{"formula": "SmInTe2", "sg": "R-3m, #166", "xc": "DFT-r2SCAN", "net spin moment [μ_B/atom]": 1.39}
{"formula": "MgCdTeSe", "sg": "Cm", "case": "2 + 2 superlattice", "xc": "AM05", "electronic DOS in a window of about ±0.4 eV centered on the Fermi energy [states/eV per atom]": 0.123}
{"formula": "NbAsP", "sg": "P2/c, #13", "case": "2 + 2 superlattice", "xc": "DFT-PBEsol", "atomic volume [Å^3/atom]": 16.7}
{"formula": "CePtSi", "sg": "I4_1md, #109", "xc": "DFT-HSE06", "computed band gap [eV]": 0.00, "experiment": "band gap = 0 eV (a metal, no gap)"}
{"formula": "MoCr5AlGa", "sg": "P-4m2, #115", "case": "2 + 2 superlattice", "xc": "DFT-r2SCAN", "D_calc [g cm⁻³]": 7.577, "mean NN distance [Å]": 2.350, "lattice parameter a [Å]": 4.616, "unit cell dimension c [Å]": 9.310, "mean interatomic distance between gallium and its 12 nearest neighbouring atoms [Å]": 2.590, "mean interatomic distance between aluminum and its 12 nearest neighbouring atoms [Å]": 2.587}
{"formula": "Te2Se", "case": "nanosheet, two layers, parallel, Te over Te", "xc": "r²SCAN+rVV10", "remark": "doubtful: a label or description may not fit the structure that was computed", "EA [eV]": 5.32}
{"formula": "ordered Cs0.5Rb0.5Mg0.5Cd0.5Sb", "sg": "Pm, #6", "case": "2 + 2 superlattice", "xc": "DFT-HSE06", "effective mass of electrons [m_0]": 0.23}
{"formula": "MnSeTe", "case": "nanosheet, two layers, parallel, Se over Se", "xc": "DFT (LDA)", "remark": "doubtful", "work function [eV]": 4.86}
{"formula": "ordered Hf0.5Zr0.5Si0.5Ge0.5Se4", "sg": "I-4, #82", "case": "1 + 1 superlattice", "xc": "DFT-PBEsol", "atomic volume [Å^3/atom]": 22.0}
{"formula": "LaCeAu2Sb2Bi2", "sg": "Pmm2, #25", "case": "1 + 1 superlattice", "xc": "DFT-PBEsol", "D_calc [g cm⁻³]": 10.91, "mean NN distance [Å]": 3.055, "lattice parameter a [Å]": 4.521, "unit cell dimension b [Å]": 4.522, "unit cell dimension c [Å]": 9.934, "mean interatomic distance between lanthanum and its 12 nearest neighbouring atoms [Å]": 3.365}
{"formula": "ZrWSe4", "sg": "R3m", "case": "1 + 1 superlattice", "xc": "DFT-r2SCAN", "electronic DOS in a window of about ±0.4 eV centered on the Fermi energy [states/eV per atom]": 0.262}
{"formula": "Pd3AuIn", "sg": "C2/c, #15", "xc": "MACE-MPA-0 (machine-learned potential)", "G_Hill [GPa]": 39.38, "Young's modulus (Voigt–Reuss–Hill average) [GPa]": 107.5, "maximum phonon frequency at Γ (simulation cell) [cm⁻¹]": 171.4, "Hill-averaged Poisson ratio": 0.364, "longitudinal acoustic velocity (polycrystalline average) [km/s]": 3.847, "shear sound speed (polycrystalline) [km/s]": 1.776}